Simulation summary

Formula; Space group; Case; Functional; Remark; Result
low quartz (SiO2); -; arsenic substitutional on silicon paired with a phosphorus substitutional on silicon, charge -1, spin 1/2, about C1 symmetry, nucleus: O with 1 P at 1.45 Å, 2.76 Å from the atom with the most spin; DD-PBE0 on HSE06 geometries; this charge is never the stable one; "¹⁷O A_iso -50.0 MHz; ¹⁷O axial hyperfine parameter b with A∥ = a + 2b -2.93 MHz; ¹⁷O quadrupole coupling constant -4.36 MHz; Voronoi atomic spin population ρ 0.044 electrons"
α-Al2O3; -; zinc substitutional on aluminum, charge 0, spin 1/2, about C1 symmetry, nucleus: O with 3 Al at 1.89 to 1.99 Å and 1 Zn at 2.08 Å, with the most spin; r2SCAN on HSE06 geometries; in a test radical the isotropic part was over 25% off the all-electron value; "¹⁷O A_iso -47.4 MHz; ¹⁷O axial hyperfine parameter b with A∥ = a + 2b -45.0 MHz"
InGaZnO4; P2/m; lithium substitutional on zinc, Ga and Zn ordered in rows, charge 0, spin 1/2, about C1 symmetry, nucleus: O with 2 Ga at 1.86 to 2.12 Å and 2 Zn at 2.03 to 2.04 Å, 2.64 Å from the atom with the most spin; hybrid DFT (HSE06); -; "¹⁷O A_iso -5.70 MHz; ¹⁷O axial hyperfine parameter b with A∥ = a + 2b -9.71 MHz; ¹⁷O quadrupole coupling constant -2.72 MHz; asymmetry parameter of the electric-field-gradient (EFG) tensor 0.41; Voronoi atomic spin population ρ 0.051 electrons; spin-up minus spin-down s occupation in the atom's PAW sphere 0.001 electrons"
HfZrO4; Pc; vacancy of Zr, polar orthorhombic phase, Hf and Zr in alternate (001) planes, charge -3, spin 1/2, about C1 symmetry, nucleus: O with 2 Hf at 2.16 to 2.28 Å, 2 Zr at 2.17 to 2.28 Å and 1 O at 2.20 Å, 2.2 Å from the atom with the most spin; r2SCAN on HSE06 geometries; "this charge is never the stable one; in a test radical the isotropic part was over 25% off the all-electron value"; "¹⁷O A_iso -59.1 MHz; ¹⁷O axial hyperfine parameter b with A∥ = a + 2b -31.1 MHz"
monoclinic HfO2; P2_1/c; cobalt substitutional on hafnium, charge +1, spin 1, about C1 symmetry, nucleus: O with 1 Co at 1.83 Å and 2 Hf at 2.11 to 2.16 Å, 1.83 Å from the atom with the most spin; hybrid DFT (HSE06); "a lower, rearranged state exists; the ground state is unsure"; "¹⁷O A_iso -5.56 MHz; ¹⁷O axial hyperfine parameter b with A∥ = a + 2b -8.04 MHz; ¹⁷O quadrupole coupling constant -6.92 MHz; asymmetry parameter of the electric-field-gradient (EFG) tensor 0.38; Voronoi atomic spin population ρ 0.025 electrons; spin-up minus spin-down s occupation in the atom's PAW sphere 0.001 electrons"
monoclinic ZrO2; P21/c; interstitial N, charge +2, spin 1/2, about C1 symmetry, nucleus: O with 4 Zr at 2.10 to 2.27 Å, 2.46 Å from the atom with the most spin; hybrid DFT (HSE06); -; "¹⁷O A_iso -12.5 MHz; ¹⁷O axial hyperfine parameter b with A∥ = a + 2b -3.40 MHz; ¹⁷O quadrupole coupling constant -1.09 MHz; asymmetry parameter of the electric-field-gradient (EFG) tensor 0.45; Voronoi atomic spin population ρ 0.019 electrons; spin-up minus spin-down s occupation in the atom's PAW sphere 0.002 electrons"
ZnO; -; nitrogen substitutional on oxygen paired with a zinc vacancy, charge 0, spin 1/2, about C1 symmetry, nucleus: O with 4 Zn at 1.92 to 1.99 Å, 2.79 Å from the atom with the most spin; hybrid DFT (HSE06); this charge is never the stable one; "¹⁷O A_iso -0.07 MHz; ¹⁷O axial hyperfine parameter b with A∥ = a + 2b -2.66 MHz; ¹⁷O quadrupole coupling constant -0.97 MHz; asymmetry parameter of the electric-field-gradient (EFG) tensor 0.46; Voronoi atomic spin population ρ 0.012 electrons; local p-channel spin population (PAW-sphere projection) 0.011 electrons"
β-Ga2O3; C2/m; carbon substitutional on oxygen paired with a carbon substitutional on oxygen, charge -1, spin 1/2, on the O site with 3 Ga at a mean 1.87 Å and the O site with 3 Ga at a mean 1.87 Å, about C2h symmetry, nucleus: O with 3 Ga at 1.83 to 1.96 Å, 3.18 Å from the atom with the most spin, mean of 4 alike; r2SCAN on HSE06 geometries; in a test radical the isotropic part was over 25% off the all-electron value; "¹⁷O A_iso -0.82 MHz; ¹⁷O axial hyperfine parameter b with A∥ = a + 2b -1.09 MHz"
Si2N2O; Cmc2_1; aluminum substitutional on silicon, charge 0, spin 1/2, about C1 symmetry, nucleus: O with 2 Si at 1.61 to 1.64 Å, 2.64 Å from the atom with the most spin; PBEsol on HSE06 geometries; -; "¹⁷O A_iso -6.08 MHz; ¹⁷O axial hyperfine parameter b with A∥ = a + 2b -4.78 MHz; ¹⁷O quadrupole coupling constant -4.64 MHz; Voronoi atomic spin population ρ 0.027 electrons"
c-In2O3; -; calcium substitutional on indium, charge +1, spin 1, on the In site with 6 O at a mean 2.18 Å, about Ci symmetry, nucleus: O with 2 In at 2.15 to 2.23 Å and 1 Ca at 2.37 Å, with the most spin, mean of 2 alike; r2SCAN on HSE06 geometries; "a lower, rearranged state exists; in a test radical the isotropic part was over 25% off the all-electron value"; "¹⁷O A_iso -37.3 MHz; ¹⁷O axial hyperfine parameter b with A∥ = a + 2b -48.1 MHz"
rutile GeO2; P4_2/mnm; fluorine substitutional on oxygen paired with a germanium vacancy, charge -2, spin 1/2, about Cs symmetry, nucleus: O with 2 Ge at 1.77 to 1.78 Å, 2.79 Å from the atom with the most spin, mean of 2 alike; DD-PBE0 on HSE06 geometries; -; "¹⁷O A_iso -6.78 MHz; ¹⁷O axial hyperfine parameter b with A∥ = a + 2b -3.16 MHz; Voronoi atomic spin population ρ 0.017 electrons"
cubic Y2O3; Ia-3; vacancy of O next to a vacancy of O, charge -1, spin 1/2, about C2 symmetry, nucleus: O with 4 Y at 2.22 to 2.30 Å, 4.54 Å from the atom with the most spin, mean of 2 alike; r2SCAN on HSE06 geometries; in a test radical the isotropic part was over 25% off the all-electron value; "¹⁷O A_iso -7.18 MHz; ¹⁷O axial hyperfine parameter b with A∥ = a + 2b -1.84 MHz"
zircon-type HfSiO4; -; oxygen divacancy, charge -3, spin 1/2, about C1 symmetry, nucleus: O with 1 Si at 1.62 Å and 2 Hf at 2.09 to 2.26 Å, 2.26 Å from the atom with the most spin; r2SCAN on HSE06 geometries; in a test radical the isotropic part was over 25% off the all-electron value; "¹⁷O A_iso -11.9 MHz; ¹⁷O axial hyperfine parameter b with A∥ = a + 2b -4.42 MHz"
MgO; -; oxygen self-interstitial, charge +1, spin 1/2, about C2h symmetry, nucleus: O with 6 Mg at 2.10 to 2.13 Å, 2.58 Å from the atom with the most spin, mean of 4 alike; PBEsol on HSE06 geometries; -; "¹⁷O A_iso -3.59 MHz; ¹⁷O axial hyperfine parameter b with A∥ = a + 2b -7.59 MHz; ¹⁷O quadrupole coupling constant -0.31 MHz; Voronoi atomic spin population ρ 0.048 electrons"